Crystal & Symmetry & Theory & Result \\
\hline
C$_{14}$H$_{12}$Cl$_2$Cu$_2$N$_6$ & C2/c, monoclinic & r2SCAN+rVV10 & electrons per atom (filled shells, H 1s) 0.6; band centre from the valence band top (filled shells, H 1s) -6.98 eV; electrons per atom (filled shells, Cl 3p) 5.7; band centre from the valence band top (filled shells, Cl 3p) -3.20 eV \\
YHf$_3$Ru$_4$ & R$\bar{3}$m, rhombohedral & DFT-r2SCAN & electrons per atom (filled shells, Y 4d) 2.2; band centre from the Fermi level (filled shells, Y 4d) -2.47 eV; electrons per atom (filled shells, Hf 5d) 2.8; band centre from the Fermi level (filled shells, Hf 5d) -2.62 eV; electrons per atom (filled shells, Ru 4d) 7.4; band centre from the Fermi level (filled shells, Ru 4d) -2.32 eV \\